First-principles data

When electron transport in BaSb₂F₁₂ [P1̄] is calculated with r2SCAN + spin-orbit coupling, the Seebeck coefficient at 300 K (doping 1e+21 per cm³) is -24 μV/K. We ran r2SCAN + spin-orbit coupling on electron transport in SrHg₂Sn₂ [C2/m] (remark: The undoped crystal's own electrons and holes change the coefficient by 10 μV/K or more up to 10²¹ per cm³ at 300 K, up to 10²¹ at 600 K and up to 10²¹ at 900 K, and the second set's often at heavier doping and lower temperature too. Those values hang on the overlap, and on giving electrons and holes the same relaxation time. r2SCAN can close a real gap) and found that its Seebeck coefficient at 300 K (doping 1e+21 per cm³) is -4 μV/K. When holes in Bi₂SiO₅ [C2/c] is calculated with r2SCAN + spin-orbit coupling (remark: The holes are so heavy that they may hop rather than move in bands, which the calculation assumes), the Seebeck coefficient at 300 K (doping 1e+21 per cm³) is 163 μV/K. When holes in Ruddlesden-Popper Ba2PbO4 [I4/mmm] is calculated with HSE06 + spin-orbit coupling, the Seebeck coefficient at 300 K (doping 1e+18 per cm³) is 753 μV/K, the Seebeck coefficient at 300 K (doping 1e+19 per cm³) is 555 μV/K, the Seebeck coefficient at 300 K (doping 1e+20 per cm³) is 358 μV/K and the Seebeck coefficient at 300 K (doping 1e+21 per cm³) is 170 μV/K. When electron transport in CaGaGe [P6₃/mmc] is calculated with r2SCAN + spin-orbit coupling (remark: The undoped crystal's own electrons and holes change the coefficient by 10 μV/K or more up to 10²¹ per cm³ at 300 K, up to 10²¹ at 600 K and up to 10²¹ at 900 K, and the second set's often at heavier doping and lower temperature too. Those values hang on the overlap, and on giving electrons and holes the same relaxation time. r2SCAN can close a real gap. HSE06 gives these bands no gap), the Seebeck coefficient at 300 K (doping 1e+18 per cm³) is -18 μV/K and the Seebeck coefficient at 300 K (doping 1e+19 per cm³) is -18 μV/K. When holes in GaS [P6̄m2] is calculated with HSE06 + spin-orbit coupling, the Seebeck coefficient at 300 K (doping 1e+21 per cm³) is 29 μV/K. When holes in SrIrIn4 [Pmma] is calculated with r2SCAN + spin-orbit coupling (remark: The undoped crystal's own electrons and holes change the coefficient by 10 μV/K or more up to 10²¹ per cm³ at 300 K, up to 10²¹ at 600 K and up to 10²¹ at 900 K, and the second set's often at heavier doping and lower temperature too. Those values hang on the overlap, and on giving electrons and holes the same relaxation time), the Seebeck coefficient at 300 K (doping 1e+18 per cm³) is 2 μV/K, the Seebeck coefficient at 300 K (doping 1e+19 per cm³) is 2 μV/K, the Seebeck coefficient at 300 K (doping 1e+20 per cm³) is 2 μV/K and the Seebeck coefficient at 300 K (doping 1e+21 per cm³) is 2 μV/K. We ran r2SCAN + spin-orbit coupling on electron transport in CsSb₂S₄ [P1̄] and found that its Seebeck coefficient at 300 K (doping 1e+21 per cm³) is -19 μV/K. We ran HSE06 + spin-orbit coupling on holes in inverse spinel MgGa₂O₄ [Imma] and found that its Seebeck coefficient at 300 K (doping 1e+18 per cm³) is 670 μV/K, its Seebeck coefficient at 300 K (doping 1e+19 per cm³) is 472 μV/K, its Seebeck coefficient at 300 K (doping 1e+20 per cm³) is 280 μV/K and its Seebeck coefficient at 300 K (doping 1e+21 per cm³) is 130 μV/K. We ran HSE06 + spin-orbit coupling on holes in ordered Ba₀.₅Sr₁.₅Si [Pmc2₁] and found that its Seebeck coefficient at 300 K (doping 1e+21 per cm³) is 48 μV/K. When holes in Pd2Sc2O7 [Fd-3m] is calculated with HSE06 + spin-orbit coupling (remark: The holes are so heavy that they may hop rather than move in bands, which the calculation assumes), the Seebeck coefficient at 300 K (doping 1e+18 per cm³) is 838 μV/K, the Seebeck coefficient at 300 K (doping 1e+19 per cm³) is 639 μV/K, the Seebeck coefficient at 300 K (doping 1e+20 per cm³) is 442 μV/K and the Seebeck coefficient at 300 K (doping 1e+21 per cm³) is 250 μV/K. We ran HSE06 + spin-orbit coupling on holes in Ca₂SnO₄ [Cmce] and found that its Seebeck coefficient at 300 K (doping 1e+18 per cm³) is 744 μV/K, its Seebeck coefficient at 300 K (doping 1e+19 per cm³) is 546 μV/K, its Seebeck coefficient at 300 K (doping 1e+20 per cm³) is 349 μV/K and its Seebeck coefficient at 300 K (doping 1e+21 per cm³) is 161 μV/K. When electron transport in Ba₂LaAg₅S₆ [C2/m] is calculated with r2SCAN + spin-orbit coupling, the Seebeck coefficient at 300 K (doping 1e+21 per cm³) is -19 μV/K. When holes in CsC₂N₅ [C2/c] is calculated with HSE06 + spin-orbit coupling (remark: The holes are so heavy that they may hop rather than move in bands, which the calculation assumes), the Seebeck coefficient at 300 K (doping 1e+18 per cm³) is 743 μV/K, the Seebeck coefficient at 300 K (doping 1e+19 per cm³) is 544 μV/K, the Seebeck coefficient at 300 K (doping 1e+20 per cm³) is 346 μV/K and the Seebeck coefficient at 300 K (doping 1e+21 per cm³) is 147 μV/K. When holes in Bi₃InTe₆ [R3m] is calculated with HSE06 + spin-orbit coupling, the Seebeck coefficient at 300 K (doping 1e+18 per cm³) is -3 μV/K and the Seebeck coefficient at 300 K (doping 1e+21 per cm³) is 42 μV/K. We ran HSE06 + spin-orbit coupling on holes in ZnSiO₃ [Ibam] (remark: The holes are so heavy that they may hop rather than move in bands, which the calculation assumes) and found that its Seebeck coefficient at 300 K (doping 1e+18 per cm³) is 816 μV/K, its Seebeck coefficient at 300 K (doping 1e+19 per cm³) is 618 μV/K, its Seebeck coefficient at 300 K (doping 1e+20 per cm³) is 419 μV/K and its Seebeck coefficient at 300 K (doping 1e+21 per cm³) is 223 μV/K. When electron transport in NaHgCl₃ [Pnma] is calculated with r2SCAN + spin-orbit coupling, the Seebeck coefficient at 300 K (doping 1e+21 per cm³) is -19 μV/K. We ran r2SCAN + spin-orbit coupling on electron transport in Mg₂PtSi [P6₃/mmc] (remark: The undoped crystal's own electrons and holes change the coefficient by 10 μV/K or more up to 10²¹ per cm³ at 300 K, up to 10²¹ at 600 K and up to 10²¹ at 900 K, and the second set's often at heavier doping and lower temperature too. Those values, of which some even have their sign reversed, hang on the overlap, and on giving electrons and holes the same relaxation time) and found that its Seebeck coefficient at 300 K (doping 1e+21 per cm³) is 1 μV/K. We ran HSE06 + spin-orbit coupling on holes in Sr₂ZnS₃ [Pnma] and found that its Seebeck coefficient at 300 K (doping 1e+21 per cm³) is 48 μV/K. When electron transport in Ba₃(BO₃)As [P6₃/mmc] is calculated with r2SCAN + spin-orbit coupling, the Seebeck coefficient at 300 K (doping 1e+21 per cm³) is -76 μV/K. We ran r2SCAN + spin-orbit coupling on holes in GaGeSb [P3̄m1] (remark: The undoped crystal's own electrons and holes change the coefficient by 10 μV/K or more up to 10²⁰ per cm³ at 300 K, up to 10²⁰ at 600 K and up to 10²⁰ at 900 K, and the second set's often at heavier doping and lower temperature too. Those values hang on the overlap, and on giving electrons and holes the same relaxation time. r2SCAN can close a real gap) and found that its Seebeck coefficient at 300 K (doping 1e+18 per cm³) is 1 μV/K and its Seebeck coefficient at 300 K (doping 1e+19 per cm³) is 3 μV/K. When holes in LaSc₃S₆ [P2₁/m] is calculated with r2SCAN + spin-orbit coupling (remark: The undoped crystal's own electrons and holes change the coefficient by 10 μV/K or more up to 10¹⁸ per cm³ at 900 K, and the second set's often at heavier doping and lower temperature too. Those values hang on the gap, and on giving electrons and holes the same relaxation time. r2SCAN usually makes a gap too narrow. HSE06 gives these bands a gap of 1.45 eV), the Seebeck coefficient at 300 K (doping 1e+21 per cm³) is 4 μV/K. We ran HSE06 + spin-orbit coupling on electron transport in CaB₁₂H₁₂ [C2/c] and found that its Seebeck coefficient at 300 K (doping 1e+21 per cm³) is -22 μV/K. We ran HSE06 + spin-orbit coupling on holes in Bi2TeI [R-3m] and found that its Seebeck coefficient at 300 K (doping 1e+21 per cm³) is -1 μV/K. When holes in 19H-SiC is calculated with r2SCAN + spin-orbit coupling, the Seebeck coefficient at 300 K (doping 1e+18 per cm³) is 614 μV/K, the Seebeck coefficient at 300 K (doping 1e+19 per cm³) is 416 μV/K, the Seebeck coefficient at 300 K (doping 1e+20 per cm³) is 225 μV/K and the Seebeck coefficient at 300 K (doping 1e+21 per cm³) is 72 μV/K. When holes in Heusler LiAg2In [Fm-3m] is calculated with HSE06 + spin-orbit coupling, the Seebeck coefficient at 300 K (doping 1e+18 per cm³) is 0 μV/K, the Seebeck coefficient at 300 K (doping 1e+19 per cm³) is 0 μV/K, the Seebeck coefficient at 300 K (doping 1e+20 per cm³) is 0 μV/K and the Seebeck coefficient at 300 K (doping 1e+21 per cm³) is 0 μV/K. When electron transport in MoNiP₂ [P6₃/mmc] is calculated with HSE06 + spin-orbit coupling, the Seebeck coefficient at 300 K (doping 1e+19 per cm³) is 0 μV/K, the Seebeck coefficient at 300 K (doping 1e+20 per cm³) is 0 μV/K and the Seebeck coefficient at 300 K (doping 1e+21 per cm³) is -2 μV/K. We ran HSE06 + spin-orbit coupling on electron transport in marcasite FeTe₂ and found that its Seebeck coefficient at 300 K (doping 1e+18 per cm³) is -598 μV/K, its Seebeck coefficient at 300 K (doping 1e+19 per cm³) is -402 μV/K, its Seebeck coefficient at 300 K (doping 1e+20 per cm³) is -227 μV/K and its Seebeck coefficient at 300 K (doping 1e+21 per cm³) is -122 μV/K. We ran HSE06 on holes in CsHoS₂ [R3̄m] and found that its Seebeck coefficient at 300 K (doping 1e+21 per cm³) is 69 μV/K. When holes in orthorhombic Ru₂Ge₃ is calculated with HSE06, the Seebeck coefficient at 300 K (doping 1e+20 per cm³) is 39 μV/K. We ran HSE06 + spin-orbit coupling on holes in pyrite FeS2 [Pa-3] and found that its Seebeck coefficient at 300 K (doping 1e+18 per cm³) is 783 μV/K, its Seebeck coefficient at 300 K (doping 1e+19 per cm³) is 585 μV/K, its Seebeck coefficient at 300 K (doping 1e+20 per cm³) is 392 μV/K and its Seebeck coefficient at 300 K (doping 1e+21 per cm³) is 227 μV/K. We ran HSE06 + spin-orbit coupling on holes in Mg₂Zn₃SeS₄ [I4̄m2] and found that its Seebeck coefficient at 300 K (doping 1e+18 per cm³) is 660 μV/K, its Seebeck coefficient at 300 K (doping 1e+19 per cm³) is 463 μV/K, its Seebeck coefficient at 300 K (doping 1e+20 per cm³) is 277 μV/K and its Seebeck coefficient at 300 K (doping 1e+21 per cm³) is 107 μV/K.